Computed values

## monoclinic FeNiYCaO6 (space group Pc, monoclinic)
r2SCAN+U, averaged at 300 K results
mean hole mass: 0.54 mₑ